Within PET-OMat-S+D3(BJ) (machine-learned potential), neutral Bi_{Te} in Bi4 Se1 Te2 [R-3m, #166] (pure-element reservoirs, 28-atom supercell) is found to have an E_f of 0.44 eV. Within DFT-PBE, neutral O_{i} in Au5 Ca1 [F-43m, #216] (24-atom cell, Ca-rich growth conditions) (remark: doubtful: it includes the strain energy of another functional's geometry) is found to have an E_f of 0.06 eV. Neutral V_{In} in ordered CuIn0.5Al0.5O2 [R-3m, #166] (pure-element reservoirs, 32-atom supercell) was studied in SevenNet-0 (machine-learned potential), where its E_f equals 4.84 eV. Neutral N_{i} in Nb1 S2 [P6_3/mmc, #194] (24-atom cell, Nb-rich growth conditions) was studied in r²SCAN+rVV10 (remark: doubtful: it includes the strain energy of another functional's geometry), where its E_f equals 1.38 eV. Neutral V_{Se} (site 4 of 4) in Mn1 Sb2 Se4 [P-1, #2] (pure-element reservoirs, 28-atom supercell) was studied in DFT (LDA) (remark: not the ground state; doubtful: it includes the strain energy of another functional's geometry), where its E_f equals 1.94 eV. Neutral B_{i} in β′-ZnAg (32-atom cell, Ag-rich growth conditions) was studied in DFT-PBE, where its E_f equals 2.52 eV. Neutral V_{In} (site 3 of 3) in Al2 Ga1 In3 N6 [P3m1, #156] (pure-element reservoirs, 36-atom supercell) was studied in DFT-PBEsol, where its E_f equals 6.14 eV. A neutral Sc vacancy in ScZr2C3 [I4/mmm] (30-atom cell, from the pure elements) was studied in DFT (LDA), where its E_f equals 8.55 eV. Within DFT-PBE, a neutral Ti vacancy in Zr3Ti2Si3 [P63/mcm] (32-atom cell, from the pure elements) is found to have an E_f of 3.15 eV. Within DFT-PBEsol, a neutral N vacancy (site 8 of 8) in InGa6AlN8 [Pm] (32-atom cell, from the pure elements) is found to have an E_f of 4.00 eV. Within PET-OMat-S (machine-learned potential), neutral V_{Ga} in CuPt-ordered In0.5Ga0.5Sb [R3m, #160] (pure-element reservoirs, 28-atom supercell) is found to have an E_f of 1.91 eV. Within DFT-PBE, neutral Si_{Ge} (site 8 of 8) in Ge2 Si1 [P3m1, #156] (36-atom cell, Si-rich growth conditions) is found to have an E_f of 0.02 eV. Neutral Zr_{i} in t-ZrO2 (24-atom cell, Zr-rich growth conditions) was studied in DFT-PBEsol (remark: doubtful), where its E_f equals 2.59 eV. Neutral Y_{La} in La1 O3 Y1 [P3m1, #156] ((0001) biaxial strain ε = +2%, 30-atom cell, relative to the pure elements) was studied in PET-OMat-S+D3(BJ) (machine-learned potential), where its E_f equals -0.24 eV. A neutral In vacancy (site 3 of 4) in In2AlN2P [Cm] (36-atom cell, from the pure elements) was studied in PET-OMat-S (machine-learned potential), where its E_f equals 3.74 eV. Within PET-OMat-S (machine-learned potential), neutral V_{W} (site 2 of 2) in a sheet of Mo1 S6 W2 (pure-element reservoirs, 27-atom supercell) is found to have an E_f of 6.07 eV. Neutral Lu_{i} in fluorite-type LuH2 (24-atom cell, Lu-rich growth conditions) was studied in DFT-PBEsol, where its E_f equals 6.54 eV. Within PET-OMat-S (machine-learned potential), neutral V_{S} (site 1 of 4) in 8H-ZnS (48-atom cell, S-rich growth conditions) is found to have an E_f of 3.59 eV. A neutral O vacancy (next to 4 Mg and 2 Zn) in Mg4ZnO5 [C2/m] (30-atom cell, from the pure elements) was studied in SevenNet-0 (machine-learned potential), where its E_f equals 5.78 eV. Within DFT (LDA), neutral S_{Se} in ordered MgS0.5Se0.5 [P-4m2, #115] (pure-element reservoirs, 32-atom supercell) (remark: doubtful: it includes the strain energy of another functional's geometry) is found to have an E_f of -0.50 eV. Neutral V_{Ge} (site 1 of 2) in ordered Hf0.5Zr0.5GeO4 [I-4, #82] (pure-element reservoirs, 24-atom supercell) was studied in DFT-PBEsol, where its E_f equals 11.32 eV. Within AM05, neutral V_{Al} in Al1 In2 P2 Sb1 [Imm2, #44] (pure-element reservoirs, 30-atom supercell) (remark: doubtful: it includes the strain energy of another functional's geometry) is found to have an E_f of 2.55 eV. Within DFT (r2SCAN), a neutral W vacancy (site 2 of 4) in W4SeTe7 [Cm] (24-atom cell, from the pure elements) (remark: doubtful: it includes the strain energy of another functional's geometry) is found to have an E_f of 2.49 eV. Within DFT-PBEsol, neutral H_{i} in Ag1 Mg1 Sb1 [I-4m2, #119] ((001) biaxial strain ε = +1.2%, 24-atom cell, relative to the pure elements) is found to have an E_f of 1.17 eV. A neutral Ge vacancy (site 1 of 2) in GeSi2N4 [Pm] (42-atom cell, from the pure elements) was studied in DFT (r2SCAN) (remark: doubtful: it includes the strain energy of another functional's geometry), where its E_f equals 9.56 eV. Within DFT (r2SCAN), neutral V_{Si} (site 3 of 5) in ordered Ge0.5Si2.5N4 [Pm, #6] (pure-element reservoirs, 28-atom supercell) (remark: doubtful: it includes the strain energy of another functional's geometry) is found to have an E_f of 11.73 eV. Neutral Sb_{Cu} (site 1 of 2) in Cu3 Sb1 Se4 [I-42m, #121] (pure-element reservoirs, 32-atom supercell) was studied in DFT (r2SCAN), where its E_f equals 2.09 eV. Neutral S_{i} in ordered Cd0.5Hg0.5S [P3m1, #156] (pure-element reservoirs, 36-atom supercell) was studied in MACE-MPA-0+D3(BJ) (machine-learned potential), where its E_f equals 0.93 eV. Neutral H_{i} in bilayer iridate Sr3Ir2O7 [Ccce, #68] (pure-element reservoirs, 48-atom supercell) was studied in r²SCAN+rVV10 (remark: doubtful: it includes the strain energy of another functional's geometry), where its E_f equals 0.14 eV. Neutral Ti_{Hf} in Hf1 N1 Ti1 [Cmmm, #65] (pure-element reservoirs, 24-atom supercell) was studied in r²SCAN+SOC (remark: doubtful: it includes the strain energy of another functional's geometry), where its E_f equals -0.05 eV. Within DFT-PBEsol, neutral H_{i} in dhcp Al (pure-element reservoirs, 48-atom supercell) (remark: doubtful: it includes the strain energy of another functional's geometry) is found to have an E_f of 0.57 eV. Within PBE+D3, neutral V_{Ga} in ordered Ga0.5Al0.5P [P3m1, #156] (pure-element reservoirs, 36-atom supercell) (remark: doubtful: it includes the strain energy of another functional's geometry) is found to have an E_f of 4.51 eV.